dissociation step *Al(CH3)F → *AlF + *CH3 on the (110) facet of RhAl terminated by both Al and Rh / r2SCAN+rVV10//rev-vdW-DF2 (remark: this method puts whole depositions too far uphill) / reaction energy with each species adsorbed separately 0.07 eV
fluorinated α-Al2O3(1-102), with 8.2 terminal F and 8.2 bridging F per nm², etch step *AlF3 + *O + HF(g) + HF(g) → *AlF3-F + *O-H + HF(g) (HF splitting its H-F bond over AlF3 and O, with a second HF as the proton's relay), cell area 1.22 nm² / r2SCAN+rVV10 (remark: not checked against measurements; the surface is metastable, as it has a lower form) / energy of the separated products relative to the separated reactants -1.56 eV
bare monoclinic HfO2(-111), reaction HfCp(NMe2)3 → Hf(C5H5)(NMe2)2* + NMe2* (dissociative adsorption), 1.31 nm² cell / r2SCAN+rVV10 (remark: not checked against measurements) / energy change on going from the separated reactants to the product -2.94 eV / best-site reaction energy, separated reactants to product (best of the sites found) -3.90 eV
reaction Ni(cyclo[CCHCHCHCH])(Cp)* → Ni(Cp)* + cyclo[CCHCHCHCH]* on Ni/Si-terminated NiSi(111) / r2SCAN+rVV10//rev-vdW-DF2 (remark: this method puts whole depositions too far uphill) / reaction energy with each species adsorbed separately -0.65 eV
amorphous InGaZnO4 with 6.9 OH per nm², reaction [C4H9S]* + Ru(tmm)(CO)3 → [C4H9S]Ru(tmm)(CO)2* + CO (Ru(tmm)(CO)3 = tricarbonyl(trimethylenemethane)ruthenium) at a full inhibitor layer of butanethiol (bound by BuSH + OH* → C4H9S* + H2O; 5.2 per nm²), less one molecule per cell,, 1.16 nm² cell / rev-vdW-DF2//r2SCAN+rVV10 (remark: not checked against measurements; one patch of a glass that a learned potential made; the separated products may be too high; the slab has a lower form) / reaction energy to the fully separated products, referenced to the separated reactants 1.34 eV
bare Mo(110) surface, reaction [C4H9S]* + TaCl5 → Cl* + [C4H9S]TaCl4 at a full inhibitor layer of butanethiol (bound by BuSH → C4H9S* + ½ H2; 5.9 per nm²), supercell area of 1.54 nm² / optB88-vdW//r2SCAN+rVV10 (remark: not checked against measurements; the separated products may be too high) / reaction energy to the fully separated products, referenced to the separated reactants 1.11 eV
reaction Ru(chd)(CO)2* → Ru(chd)(CO)* + CO* on Al-terminated RuAl(100), chd: 1,3-cyclohexadiene / RPBE//rev-vdW-DF2 (remark: this method puts whole depositions too far uphill) / reaction energy with each species adsorbed separately 0.36 eV
otherwise H-saturated 4H-SiC(000-1), reaction SiH2(g) → SiH2* (addition to dangling bonds; one Si atom bonds to the bare site) at a bare C atom, neighbouring C site occupied by H, cell area 0.98 nm² / ωB97M-V//r2SCAN+rVV10 with a CCSD(T) cluster correction (remark: not checked against measurements; a structure isn't fully relaxed) / energy change on going from the separated reactants to the product -3.39 eV
bare Ru(0001) surface, reaction [C2H5O]* + Hf(NMe2)4 → NMe2* + [C2H5O]Hf(NMe2)3 (Hf(NMe2)4 = tetrakis(dimethylamido)hafnium) at a full inhibitor layer of ethanol (bound by EtOH → C2H5O* + ½ H2; 5.7 per nm²), supercell area of 1.57 nm² / r2SCAN+rVV10 (remark: not checked against measurements; the separated products may be too high) / reaction energy to the fully separated products, referenced to the separated reactants 1.16 eV
dissociation step *Ti(NH3)Br4 → *TiBr4 + *NH3 on the (100) facet of TiN terminated by both N and Ti / optB88-vdW//rev-vdW-DF2 (remark: this method puts whole depositions too far uphill) / reaction energy with each species adsorbed separately 0.05 eV
bare W(110) surface, reaction C2H3O2* + H2O → AcOH + OH* at a full inhibitor layer of acetic acid (bound by AcOH → C2H3O2* + ½ H2; 7.4 per nm²), supercell area of 1.48 nm² / r2SCAN+rVV10 (remark: this method missed its lab check on layers' densities and losses) / energy of the adsorbed products relative to the separated reactants 0.84 eV / reaction energy to the fully separated products, referenced to the separated reactants 1.15 eV / annealed-surface reaction energy, separated reactants to separated products 0.74 eV / E_des of the gaseous product 0.31 eV
Ti(CH3CH(CH2)CH3)Br3(ad) → TiBr3(ad) + CH3CH(CH2)CH3(ad) on Al3Ti(110) (Al-terminated) / rev-vdW-DF2 (remark: this method puts whole depositions too far uphill; the program warned about an electronic state) / reaction energy with each species adsorbed separately 0.15 eV
Ti(0001) with 5.1×10¹⁴ Cl/cm² on its terrace, etch step *TiCl + *Cl → TiCl2(g) (the Ti is an adatom, and takes Cl from the terrace), cell area 1.19 nm² / r2SCAN+rVV10 (remark: not checked against measurements; r2SCAN+rVV10's magnetism here may be an artefact; the open-shell product is less sure) / ΔE to the separated products 4.50 eV / desorption energy of the volatile product 4.61 eV / ΔE_des of the volatile product from its most stable adsorbed configuration located 4.74 eV
Ir(CH2CHCH2)2(CH2CHCH)* → Ir(CH2CHCH2)2* + CH2CHCH* step on the Si-terminated IrSi(011) surface, indexed with b < a < c / rev-vdW-DF2 (remark: this method puts whole depositions too far uphill) / reaction energy with each species adsorbed separately -0.68 eV
unpassivated, adsorbate-free Si(001) surface, 2×1, reaction SiHCl(g) → SiHCl* (addition to dangling bonds; the Si atom bridges the two sites) at the two atoms of one dimer (bare Ge and bare Ge), surface supercell of 2.36 nm² / RPBE//r2SCAN+rVV10 (remark: not checked against measurements) / energy change on going from the separated reactants to the product -1.84 eV
conversion of adsorbed Ir(CH2CHCH2)(CO)3 and adsorbed oxygen into adsorbed Ir(CH2CHCH)(CO)3 and adsorbed OH on Ir(111) / optB88-vdW//rev-vdW-DF2 (remark: this method puts whole depositions too far uphill; a bond is so stretched that an adsorbate may be little more than its pieces; a ligand is bound by another atom than usual) / reaction energy with each species adsorbed separately 0.29 eV
bare C54-TiSi2(001), reaction HfCp2Me2 → C12H15Hf* + H* (by C-H scission; HfCp2Me2 = bis(cyclopentadienyl)dimethylhafnium), 1.57 nm² cell / r2SCAN+rVV10 (remark: not checked against measurements; other bonds change too; the slab has a lower form) / energy of the adsorbed products relative to the separated reactants -0.89 eV
otherwise adsorbate-free Si(111)-2×2 with adatoms, reaction Cl* + H* → HCl(g) (recombinative desorption) at an adatom and the nearest rest atom (Si-Cl and Si-H), surface supercell of 1.54 nm² / HSE06-D3(BJ)//r2SCAN+rVV10 (remark: not checked against measurements) / E_rxn to fully separated products 2.73 eV / ΔE_r to the adsorbed product state, prior to desorption 2.30 eV / desorption energy of the gas-phase product 0.43 eV
the reaction CH2CCHCCH2* → CH2CCHCCH* + H* on Al-terminated θ-CuAl2(001) / optB88-vdW//rev-vdW-DF2 (remark: not checked against measurements) / reaction energy with each species adsorbed separately 0.63 eV
amorphous SiO2 with 4.1 OH per 100 Å² of surface, reaction OH* + Si(nBu)(OH)3 → C4H11O3Si* + H2O (Si(nBu)(OH)3 = butyltrihydroxysilane), supercell area of 1.45 nm² / ωB97M-V//r2SCAN+rVV10 (remark: not checked against measurements; one patch of a glass that a learned potential made; the reference surface relaxed to a lower form; the slab has a lower form) / energy of the adsorbed products relative to the separated reactants -0.84 eV / reaction energy to the fully separated products, referenced to the separated reactants -0.68 eV / E_des of the gaseous product 0.16 eV
hydrogenated amorphous silicon carbonitride (a-SiCN:H, 39 at.% H, Si36N22C28H54 cell), reaction Si-H + NH3 → Si-NH2 + H2 of one molecule with one Si-H bond, attack at Si bearing 2 H, 1 N and 1 C, leaving H attached to 1 Si, at one 1.5 Å bond selected for a low-energy TS / rev-vdW-DF2 on r2SCAN+rVV10 geometries (remark: the same calculation in r2SCAN+rVV10 missed its lab check on reaction energies; the glass is a bond-switching model) / ΔE_r (free gas + empty glass → reacted glass + free gaseous byproduct, < 0 if favorable) -0.48 eV
hydroxylated monoclinic ZrO2(-111) surface bearing 4.5 bridging OH/nm², etch step *Zr + *OH + HBr(g) → *Zr-Br + H2O(g) (HBr turning OH into H2O), cell area 1.33 nm² / RPBE//r2SCAN+rVV10 (remark: not checked against measurements) / energy of the separated products relative to the separated reactants -0.62 eV
the reaction N(CH3)3* → CH3N(CH2)CH3* + H* on Al/Ni-terminated NiAl(110) / rev-vdW-DF2 (remark: not checked against measurements) / reaction energy with each species adsorbed separately 0.48 eV
splitting of an adsorbed C2H4 molecule into 2 CH2 adspecies on Rh(111) / optB88-vdW//rev-vdW-DF2 (remark: not checked against measurements) / reaction energy with each species adsorbed separately 0.42 eV